- K3 Ni2 O4 (Cmcm, No. 63): harmonic phonons (r²SCAN+U, with PBEsol+U's Born charges) softest zone-centre optic mode frequency (r²SCAN+U, negative when imaginary) 20 1/cm, ω<sub>max</sub>(Γ) (r2SCAN+U, no LO-TO splitting) 706 1/cm, lowest vibrational frequency among modes that double the unit cell (r2SCAN with Hubbard U, negative for an unstable mode) 21 1/cm, lowest phonon frequency ω<sub>min</sub> in r2SCAN+U (negative if imaginary, otherwise set to 0) 0 1/cm, maximum phonon frequency ω<sub>max</sub> calculated with r²SCAN+U 727 1/cm, average vibrational frequency from r2SCAN with a Hubbard U correction 295 1/cm
- Ni1 O12 P3 Ti2 (R-3c, No. 167): r²SCAN+U, harmonic softest zone-centre optic mode frequency (r²SCAN+U, negative when imaginary) -253 1/cm, ω<sub>max</sub>(Γ) (r2SCAN+U, no LO-TO splitting) 1080 1/cm, lowest vibrational frequency among modes that double the unit cell (r2SCAN with Hubbard U, negative for an unstable mode) -147 1/cm, lowest phonon frequency ω<sub>min</sub> in r2SCAN+U (negative if imaginary, otherwise set to 0) -253 1/cm, maximum phonon frequency ω<sub>max</sub> calculated with r²SCAN+U 1080 1/cm
- NiTiTeO6 (P42nm): harmonic phonons (r²SCAN+U, with PBEsol+U's Born charges) softest zone-centre optic mode frequency (r²SCAN+U, negative when imaginary) 106 1/cm, ω<sub>max</sub>(Γ) (r2SCAN+U, no LO-TO splitting) 816 1/cm, lowest vibrational frequency among modes that double the unit cell (r2SCAN with Hubbard U, negative for an unstable mode) 65 1/cm, lowest phonon frequency ω<sub>min</sub> in r2SCAN+U (negative if imaginary, otherwise set to 0) 0 1/cm, maximum phonon frequency ω<sub>max</sub> calculated with r²SCAN+U 816 1/cm, average vibrational frequency from r2SCAN with a Hubbard U correction 403 1/cm
- Li2VSiO5 (P4/nmm): harmonic phonons (r²SCAN+U, with PBEsol+U's Born charges) softest zone-centre optic mode frequency (r²SCAN+U, negative when imaginary) 104 1/cm, ω<sub>max</sub>(Γ) (r2SCAN+U, no LO-TO splitting) 1004 1/cm, lowest vibrational frequency among modes that double the unit cell (r2SCAN with Hubbard U, negative for an unstable mode) 37 1/cm, lowest phonon frequency ω<sub>min</sub> in r2SCAN+U (negative if imaginary, otherwise set to 0) 0 1/cm, maximum phonon frequency ω<sub>max</sub> calculated with r²SCAN+U 1064 1/cm, average vibrational frequency from r2SCAN with a Hubbard U correction 451 1/cm
- Cd3 O8 V2 (C2/m, No. 12): r²SCAN+U, harmonic softest zone-centre optic mode frequency (r²SCAN+U, negative when imaginary) 48 1/cm, ω<sub>max</sub>(Γ) (r2SCAN+U, no LO-TO splitting) 852 1/cm, lowest vibrational frequency among modes that double the unit cell (r2SCAN with Hubbard U, negative for an unstable mode) 49 1/cm, lowest phonon frequency ω<sub>min</sub> in r2SCAN+U (negative if imaginary, otherwise set to 0) 0 1/cm, maximum phonon frequency ω<sub>max</sub> calculated with r²SCAN+U 905 1/cm, average vibrational frequency from r2SCAN with a Hubbard U correction 350 1/cm